At the r²SCAN+rVV10 level, Mo substituting for Co at the coincidence interface of Si-terminated CoSi2(111) with two sheets of graphene (one solute atom per 1.10 nm², matched at 3:7 surface cells, rotated by 10.9°, graphene strained by 0.1% and 0.1%) (remark: not checked against measurements; an idealized interface, with no sites tried inside the graphene; a lower, rearranged form isn't counted) shows a segregation energy from its most stable form, off the lattice sites beside an empty Co site, in bulk CoSi2 (negative if bound) (most stable site) of -0.68 eV.

At the PBEsol level, Ti substituting for Co at the coincidence interface of Si-terminated CoSi2(111) with Ti(0001) (one impurity atom per 0.86 nm², near-coincidence match of 7:12 surface cells, in-plane rotation 10.9°, misfit accommodated by straining the titanium -2.2% and -2.2%) (remark: not checked against measurements; an idealized interface, with no sites tried inside the Ti; the partner has distorted; holds only for this coverage, and its sign changes in a wider cell; the interface was relaxed in a higher electronic state; the solute relaxes over 1 Å off that site) shows a segregation energy from its most stable form, off the lattice sites beside an empty Co site, in bulk CoSi2 (negative if bound) (most stable site) of -0.11 eV.

According to PBEsol, substitutional W on the Co site at the coincidence-site interface of Si-terminated CoSi₂(111) and Ta-terminated WC-structured TaN(0001) (A = 0.86 nm² per solute, coincidence lattice of 7:12 surface meshes, azimuthal rotation 10.9°, TaN strained by -2.2% and -2.2%) (remark: not checked against measurements; an idealized interface, with no sites tried inside the TaN) has a segregation energy from its most stable form, off the lattice sites beside an empty Co site, in bulk CoSi2 (negative if bound) (most stable site) of -1.72 eV.